1. amorphous Si44O66 (SiOₓ, x = 1.5), one NH3 molecule, deepest energy well in a single cell, centered 2.84 Å from the closest atom of the undisturbed matrix, with a closest contact of 2.22 Å between H and O: r2SCAN on r2SCAN+rVV10 geometries (remark: not checked against measurements; the glass is a bond-switching model) ΔE_sol (free gas → dissolved state, negative if exothermic) -0.40 eV
2. β-gallia (C2/m), In-O pair (In_Ga–O_i), charge -2, on the O site with 3 Ga at 1.84 to 1.94 Å and the Ga site with 6 O at 1.94 to 2.07 Å, atom: Ga with 5 O at 1.88 to 1.94 Å, 1.9 Å from the defect: r2SCAN ΔSCF (remark: such values missed their lab check, which had only other elements) Ga 2p XPS chemical shift vs. the equivalent site in the defect-free crystal -1.13 eV, ΔEB(Ga 2p) relative to the perfect-crystal Ga site average -1.09 eV, initial-state contribution to the Ga 2p core-level shift relative to the same site in the perfect crystal -1.12 eV, final-state term of the Ga 2p CLS (referenced to the equivalent site in the defect-free bulk) -0.01 eV
3. BaTiO3–BaSnO3 perovskite superlattice with (110) orientation, P4mm phase, stress-free 1/1 cation-layer sequence, a ≤ b along the pseudocubic axes: PBEsol (remark: not checked against measurements) avg. Ti polar shift ∥ a 0.000 Å, average polar displacement of Ti along b 0.000 Å, average polar shift of Ti in the c direction 0.184 Å, formal-charge ionic polarization 13.7 μC/cm2
4. molybdenum hemicarbide (Pbcn), vacancy-mediated Si diffusion, Mo-site substitution plus Mo vacancy, a < c < b cell convention: optB86b-vdW on r2SCAN geometries (remark: not checked against measurements; activation energies built on it missed their lab check) migration energy along [001] 2.91 eV, upper bound on the 3D migration barrier 2.91 eV, highest transition-state energy among the impurity hops, referenced to the ground-state impurity–vacancy complex 2.91 eV
5. boron nitride (F-43m), Mg-H pair (Mg_B–H_i), charge 0, atom: Mg with 4 N at 1.82 to 1.84 Å, part of the defect: HSE06 ΔSCF on r2SCAN geometries (remark: such values missed their lab check, which had only other elements; the frozen core may make Mg's shifts 10 to 20% too large) Mg 2p core-level binding energy shift relative to substitutional Mg on the B site in charge state -1 1.46 eV
6. V-for-Ni substitution in amorphous Ni50Ta50, mean across local environments, one per site: r²SCAN (remark: not checked against measurements; a learned potential made the glass; only 2 sites gave a value) E_sub (vs. bulk V and bulk Ni) 0.64 eV
7. a single Fe adatom on Pt(111): PBEsol (remark: the same calculation in r2SCAN+rVV10 missed its lab check on metal adatoms) ΔE_ads from the free atom (negative = exothermic) -4.916 eV
8. Al3Hf (I4/mmm), suspended (001)-oriented film, 0.66 nm in thickness,, D022-ordered, 3-monolayer slab, Al termination at both surfaces, T = 300 K, current parallel to [010]: r²SCAN (remark: not checked against measurements) ballistic conductance per unit width G/W 5.02 G₀/nm, area-normalized ballistic conductance 0.586 ×10¹⁵ S/m², bulk-normalized ballistic conductance per area 1.12, σ/σ_bulk (same constant τ) 0.913
9. amorphous Ga-Zn-O with Ga:Zn = 1:5, O atom (bonded to 1 Ga and 3 Zn; 3.34 Å from the defect) at interstitial H (charge -1; as H on metal; nearest metals Zn at 1.6 Å, Zn at 1.7 Å, Zn at 2.8 Å, Zn at 3.1 Å and Zn at 3.2 Å): r²SCAN (remark: not checked against measurements; a learned potential made the glass; usually not the lowest form at this charge; includes a lasting rearrangement of the glass; without the cell's charged background, about 0.2 eV higher per unit of positive charge; with the core hole its sign may differ) ΔEB(O 1s, initial state) with respect to the pristine-film O average 0.45 eV, defect-induced initial-state shift in the O 1s binding energy of the same atom 0.13 eV
10. gaseous ZnMe2(NMe3), name: dimethyl(trimethylamine)zinc: G0W0@ωB97X-D3(BJ)//ωB97X-D3(BJ) (remark: not checked against measurements) vertical ionization energy from occupied level 14 (counted from the HOMO, degenerate levels as one) 20.4 eV, vertical ionization energy from occupied level 15 (counted from the HOMO, degenerate levels as one) 20.9 eV, vertical ionization energy from occupied level 16 (counted from the HOMO, degenerate levels as one) 23.5 eV, vertical ionization energy from occupied level 17 (counted from the HOMO, degenerate levels as one) 29.4 eV
11. TiN(100), initially bare, with N swapped for 3 Cl at 2.8 nm⁻², recoil ejection of TiCl2 from the surface, TiCl2 with its shared ligands kicked outward normal to the surface, its Ti bonded to 3 surface N atoms and its Cl atoms making 5 bonds to surface Ti, Ti 2.69 Å under the uppermost atom, 0.71 nm², 0 K: RPBE on r2SCAN geometries (remark: not checked against measurements) ΔE for removal of neutral TiCl2 to infinity (all atoms frozen) 7.40 eV
12. the gas-phase ligand exchange Ti(N(CH3)2)4 + Al(CH3)2Cl → Ti(N(CH3)2)3Cl + Al(N(CH3)2)(CH3)2: transition-state theory with Eckart tunneling on ωB97M-V//ωB97X-D3(BJ) (remark: not checked against measurements; a lower saddle may exist; overstated, as the saddle lies below the reactants) log10 of the high-pressure-limit rate constant (cm³ molecule⁻¹ s⁻¹) at 100 °C -9.6, log10 of the high-pressure-limit rate constant (cm³ molecule⁻¹ s⁻¹) at 200 °C -9.7, log10 of the high-pressure-limit rate constant (cm³ molecule⁻¹ s⁻¹) at 300 °C -10.4, log10 of the high-pressure-limit rate constant (cm³ molecule⁻¹ s⁻¹) at 400 °C -11.2
13. La/Mo co-substituted Pca2₁ ZrO2 (La on 12.5% of cation sites, Mo on 6.25% of cation sites), cell and ions relaxed to zero stress, single Zr26La4Mo2O64 SQS cell: r2SCAN+rVV10 effective CN of O 3.0, mean bond length of oxygen atoms 2.125 Å
14. HCHO* → HCO* + H* on acac-precovered Mo(110) (2.3 acac/nm²), 1.75 nm² cell, acac: acetylacetonate: rev-vdW-DF2 (remark: this method missed its lab check on clean surfaces' barriers; the layer has a lower arrangement that the search missed; any barrier to entering the layer is left out) ETS − E(gas-phase reactant) -1.70 eV
15. Co(tmeda)Cl2 adsorbed on Si-terminated CoSi2(111) precovered with 5.4 CH3 per nm², 1.49 nm² cell, tmeda: tetramethylethylenediamine: r2SCAN+rVV10//rev-vdW-DF2 (remark: the same calculation in rev-vdW-DF2 missed its lab check on clean surfaces; the surface itself rearranges) adsorbate binding energy (negative = attractive) -1.75 eV
16. initially bare 4H-SiC(11-20), after adsorbing 18.6 H per nm², 1.07 nm² cell: r2SCAN+rVV10 (remark: a rebuilt layer, which a real surface needn't reach) number of cleaved back bonds in the supercell 3